{"compound": "Co3O5F", "space_group": "P2/m", "method": "r2SCAN+U", "stiffness matrix element C46 [GPa]": 10.7}
{"compound": "C10H22O2", "space_group": "P21/c", "method": "r2SCAN+rVV10", "stiffness matrix element C46 [GPa]": 6.2}
{"compound": "C9H6FNO3S", "space_group": "P-1", "method": "r2SCAN+rVV10", "stiffness matrix element C44 [GPa]": 7.0, "stiffness matrix element C55 [GPa]": 6.5, "stiffness matrix element C66 [GPa]": 4.9, "stiffness matrix element C14 [GPa]": -0.8, "stiffness matrix element C15 [GPa]": 0.5, "stiffness matrix element C16 [GPa]": -3.1}
{"compound": "HfPd9In2", "space_group": "P4/mmm", "method": "DFT (r2SCAN)", "stiffness matrix element C11 [GPa]": 214, "stiffness matrix element C12 [GPa]": 149, "stiffness matrix element C13 [GPa]": 145, "stiffness matrix element C33 [GPa]": 206, "stiffness matrix element C44 [GPa]": 83.6, "stiffness matrix element C66 [GPa]": 83.9}
{"compound": "Tl3Y2SbS6", "space_group": "C2/m", "method": "r2SCAN+rVV10", "stiffness matrix element C11 [GPa]": 94.8, "stiffness matrix element C12 [GPa]": 27.9, "stiffness matrix element C13 [GPa]": 34.7, "stiffness matrix element C22 [GPa]": 95.2, "stiffness matrix element C23 [GPa]": 34.8, "stiffness matrix element C33 [GPa]": 83.1}
{"compound": "NiIrS4", "space_group": "P21/c", "method": "DFT (r2SCAN)", "stiffness matrix element C46 [GPa]": -0.2}
{"compound": "KH2PO2", "space_group": "C2/c", "method": "DFT (r2SCAN)", "stiffness matrix element C44 [GPa]": 5.9, "stiffness matrix element C55 [GPa]": 10.6, "stiffness matrix element C66 [GPa]": 6.6, "stiffness matrix element C15 [GPa]": -6.4, "stiffness matrix element C25 [GPa]": 0.1, "stiffness matrix element C35 [GPa]": -3.6}
{"compound": "BaGa2SiS6", "space_group": "P1", "method": "DFT (r2SCAN)", "stiffness matrix element C24 [GPa]": 2.2, "stiffness matrix element C25 [GPa]": 1.9, "stiffness matrix element C26 [GPa]": -7.5, "stiffness matrix element C34 [GPa]": -2.7, "stiffness matrix element C35 [GPa]": 6.6, "stiffness matrix element C36 [GPa]": 2.3}
{"compound": "δ-Y2Si2O7", "space_group": "Pnma", "method": "DFT (r2SCAN)", "stiffness matrix element C11 [GPa]": 182, "stiffness matrix element C12 [GPa]": 76.9, "stiffness matrix element C13 [GPa]": 70.1, "stiffness matrix element C22 [GPa]": 214, "stiffness matrix element C23 [GPa]": 113, "stiffness matrix element C33 [GPa]": 178}
{"compound": "Fe7Sb10O18Cl8", "space_group": "P-1", "method": "r2SCAN+U+rVV10", "stiffness matrix element C45 [GPa]": -7.5, "stiffness matrix element C46 [GPa]": 5.7, "stiffness matrix element C56 [GPa]": -7.7}
{"compound": "La4GeBiSe2", "space_group": "P2/m", "method": "r2SCAN+rVV10", "stiffness matrix element C46 [GPa]": 19.8}
{"compound": "NbI3", "space_group": "C2/m", "method": "r2SCAN+rVV10", "stiffness matrix element C44 [GPa]": 9.1, "stiffness matrix element C55 [GPa]": 9.2, "stiffness matrix element C66 [GPa]": 9.1, "stiffness matrix element C15 [GPa]": 0.3, "stiffness matrix element C25 [GPa]": -0.1, "stiffness matrix element C35 [GPa]": -0.2}
{"compound": "RbBa2(N3)5", "space_group": "P2/c", "method": "DFT (r2SCAN)", "stiffness matrix element C11 [GPa]": 51.2, "stiffness matrix element C12 [GPa]": 21.0, "stiffness matrix element C13 [GPa]": 19.1, "stiffness matrix element C22 [GPa]": 60.6, "stiffness matrix element C23 [GPa]": 22.7, "stiffness matrix element C33 [GPa]": 61.0}
{"compound": "Mg7Al", "space_group": "I4/mmm", "method": "DFT (r2SCAN)", "stiffness matrix element C11 [GPa]": 68.5, "stiffness matrix element C12 [GPa]": 31.3, "stiffness matrix element C13 [GPa]": 30.2, "stiffness matrix element C33 [GPa]": 68.8, "stiffness matrix element C44 [GPa]": 30.8, "stiffness matrix element C66 [GPa]": 30.6}
{"compound": "IrVSe4", "space_group": "Cm", "method": "r2SCAN+rVV10", "stiffness matrix element C46 [GPa]": -16.2}
{"compound": "ZnCoF5", "space_group": "C2/c", "method": "r2SCAN+U", "remark": "elastically unstable", "stiffness matrix element C46 [GPa]": 13.6}
{"compound": "YOF", "space_group": "Pnma", "method": "DFT (r2SCAN)", "stiffness matrix element C44 [GPa]": 100, "stiffness matrix element C55 [GPa]": 54.0, "stiffness matrix element C66 [GPa]": 48.0}
{"compound": "Ta6Ni16Ge7", "space_group": "Fm-3m", "method": "DFT (r2SCAN)", "stiffness matrix element C11 [GPa]": 363, "stiffness matrix element C12 [GPa]": 160, "stiffness matrix element C44 [GPa]": 105}
{"compound": "La3ZnN", "space_group": "Pnma", "method": "r2SCAN+rVV10", "stiffness matrix element C44 [GPa]": 23.2, "stiffness matrix element C55 [GPa]": 28.6, "stiffness matrix element C66 [GPa]": 34.0}
{"compound": "K2IrCl5·H2O", "space_group": "Pnma", "method": "DFT (r2SCAN)", "stiffness matrix element C44 [GPa]": 11.8, "stiffness matrix element C55 [GPa]": 11.1, "stiffness matrix element C66 [GPa]": 9.9}
{"compound": "Sr2VS4", "space_group": "Pnn2", "method": "r2SCAN+rVV10", "stiffness matrix element C44 [GPa]": 15.8, "stiffness matrix element C55 [GPa]": 15.1, "stiffness matrix element C66 [GPa]": 23.7}
{"compound": "Sr2Pd3Zn", "space_group": "P63/mmc", "method": "DFT (r2SCAN)", "stiffness matrix element C11 [GPa]": 119, "stiffness matrix element C12 [GPa]": 50.2, "stiffness matrix element C13 [GPa]": 53.0, "stiffness matrix element C33 [GPa]": 133, "stiffness matrix element C44 [GPa]": 18.2}
{"compound": "Pd8Al17Si4", "space_group": "I41/a", "method": "DFT (r2SCAN)", "stiffness matrix element C16 [GPa]": 6.9}
{"compound": "Sr2MnGaTe5", "space_group": "Cmc21", "method": "r2SCAN+rVV10", "stiffness matrix element C44 [GPa]": 10.0, "stiffness matrix element C55 [GPa]": 20.9, "stiffness matrix element C66 [GPa]": 16.6}
{"compound": "CdC2O4·3H2O", "space_group": "P-1", "method": "r2SCAN+rVV10", "stiffness matrix element C11 [GPa]": 87.7, "stiffness matrix element C12 [GPa]": 22.8, "stiffness matrix element C13 [GPa]": 23.4, "stiffness matrix element C22 [GPa]": 47.0, "stiffness matrix element C23 [GPa]": 24.8, "stiffness matrix element C33 [GPa]": 38.0}
{"compound": "CaLa6Y", "space_group": "P4/mmm", "method": "DFT (r2SCAN)", "stiffness matrix element C11 [GPa]": 38.5, "stiffness matrix element C12 [GPa]": 16.5, "stiffness matrix element C13 [GPa]": 16.5, "stiffness matrix element C33 [GPa]": 40.7, "stiffness matrix element C44 [GPa]": 24.6, "stiffness matrix element C66 [GPa]": 24.8}
{"compound": "Ni2Si", "space_group": "Pmmn", "method": "DFT (r2SCAN)", "stiffness matrix element C44 [GPa]": 72.7, "stiffness matrix element C55 [GPa]": 81.2, "stiffness matrix element C66 [GPa]": 110}
{"compound": "ScNi4Ag", "space_group": "F-43m", "method": "DFT (r2SCAN)", "stiffness matrix element C11 [GPa]": 261, "stiffness matrix element C12 [GPa]": 119, "stiffness matrix element C44 [GPa]": 89.9}
{"compound": "Na2S", "space_group": "Pnma", "method": "DFT (r2SCAN)", "stiffness matrix element C11 [GPa]": 54.8, "stiffness matrix element C12 [GPa]": 14.6, "stiffness matrix element C13 [GPa]": 17.6, "stiffness matrix element C22 [GPa]": 56.2, "stiffness matrix element C23 [GPa]": 21.1, "stiffness matrix element C33 [GPa]": 63.6}
{"compound": "margarosanite (Ca2PbSi3O9)", "method": "DFT (r2SCAN)", "stiffness matrix element C45 [GPa]": -2.0, "stiffness matrix element C46 [GPa]": -4.2, "stiffness matrix element C56 [GPa]": -4.1}
{"compound": "AgBiIn4S8", "space_group": "R3m", "method": "DFT (r2SCAN)", "stiffness matrix element C11 [GPa]": 98.7, "stiffness matrix element C12 [GPa]": 52.5, "stiffness matrix element C13 [GPa]": 49.6, "stiffness matrix element C33 [GPa]": 103, "stiffness matrix element C44 [GPa]": 17.6, "stiffness matrix element C14 [GPa]": 9.0}
{"compound": "GeO2", "space_group": "Pna21", "method": "DFT (r2SCAN)", "stiffness matrix element C11 [GPa]": 45.5, "stiffness matrix element C12 [GPa]": 12.4, "stiffness matrix element C13 [GPa]": 5.3, "stiffness matrix element C22 [GPa]": 39.1, "stiffness matrix element C23 [GPa]": 8.6, "stiffness matrix element C33 [GPa]": 52.8}